DFT results

When Cs2CaOsH6 (Fm-3m) is calculated with DFT-HSE06, the calculated least direct gap is 2.54 eV.
We ran DFT-HSE06 on ordered Ba<sub>0.5</sub>Sr<sub>0.5</sub>O (R-3m, rhombohedral) and found that its calculated least direct gap is 4.00 eV.
When the cesium rubidium silver telluride Cs<sub>2</sub>RbAgTe<sub>2</sub> (Cmcm, orthorhombic) is calculated with DFT-HSE06, the calculated least direct gap is 1.82 eV.
When the calcium lanthanum telluride CaLa<sub>2</sub>Te<sub>4</sub> (I-42d, tetragonal) is calculated with DFT-HSE06, the calculated least direct gap is 1.85 eV.
We ran DFT-HSE06 on the calcium indium bromide CaInBr<sub>3</sub> (Cmcm, orthorhombic) and found that its calculated least direct gap is 3.98 eV.
When Sn<sub>3</sub>Te<sub>2</sub>I<sub>2</sub> (R-3m, rhombohedral) is calculated with DFT-HSE06, the calculated least direct gap is 0.86 eV.
We ran DFT-HSE06 on the potassium lithium zirconium selenide K<sub>2</sub>Li<sub>2</sub>ZrSe<sub>4</sub> (C222, orthorhombic) and found that its calculated least direct gap is 3.31 eV.
When α-cesium orthomolybdate (Pnma, orthorhombic) is calculated with DFT-r2SCAN, the calculated least direct gap is 5.09 eV.
When AsOBr (P2<sub>1</sub>/m, monoclinic) is calculated with r2SCAN+rVV10, the calculated least direct gap is 2.00 eV.
When the cesium lutetium beryllium telluride CsLuBeTe<sub>3</sub> (Cmcm, orthorhombic) is calculated with r2SCAN+rVV10, the calculated least direct gap is 1.72 eV.
When the sodium thallium platinum selenide NaTlPtSe<sub>2</sub> (Cmc2<sub>1</sub>, orthorhombic) is calculated with DFT-HSE06, the calculated least direct gap is 1.43 eV, the density is 7.63 g/cm³ and the energy above competing phases is 20 meV/atom.
We ran DFT-HSE06 on K<sub>2</sub>SrMgI<sub>4</sub>Br<sub>2</sub> (Cmc2<sub>1</sub>, orthorhombic) and found that its calculated least direct gap is 4.79 eV.